Computed values

Q: What does PBEsol ΔSCF on r2SCAN+rVV10 geometries give for a surface Zr atom (bonded to 6 O, and to N of the adsorbate; 1.2 Å below the adsorbate-free surface's top heavy atom) beside the adsorbed product of the step O-Zr(C5H5)(NMe2)2* + O3 → O-Zr(C5H5)(NMe2)(NMeCH2-OOOH)* (earlier: ZrCp(NMe2)3 binds at O-H and loses NMe2 as HNMe2) on hydroxylated m-ZrO₂(1̄11) at a bridging OH coverage of 4.5 nm⁻² (θ = 0.75 nm⁻²) (remark: its lab check passed, but had no case like this; its calibration, in a metal, may not carry over; the product may have lower forms; less sure for a transition metal in a compound)?
A: The EB(Zr 3d5/2) (adsorbate-free surface E_vac = 0, calibrated to one experimental line) is 185.96 eV.